Task: estimate the transition-state theory on optB88-vdW//r²SCAN+rVV10 (no better than guessing on published processes) result for the initial uptake of tetrakis(tert-butoxo)hafnium after the inhibitor butylphosphonic acid (100 Pa; a layer with a one-molecule gap in each cell wherever it stays) on bare Cu(111) versus amorphous HfO2 with 6.7 OH per nm² (precursor at 10 Pa) (remark: r2SCAN+rVV10 missed its lab check on sticking probabilities; first steps on ideal surfaces, not a film's selectivity; one patch of a glass that a learned potential made; the limits are for a further step that takes 1 s or no time; this approach missed its lab check on selectivity; uptake on Cu(111) is rough; uptake on HfO2 is rough).
Answer: lower limit of log10 r_uptake(Cu(111)) − log10 r_uptake(HfO₂) at 150 °C -31.9, lower limit of log10 r_uptake(Cu(111)) − log10 r_uptake(HfO₂) at 250 °C -25.7, lower limit of log10 r_uptake(Cu(111)) − log10 r_uptake(HfO₂) at 350 °C -21.4, orders of magnitude by which uptake on Cu(111) is faster than on HfO₂ at 150 °C, upper limit -28.3, orders of magnitude by which uptake on Cu(111) is faster than on HfO₂ at 250 °C, upper limit -22.6 and orders of magnitude by which uptake on Cu(111) is faster than on HfO₂ at 350 °C, upper limit -18.6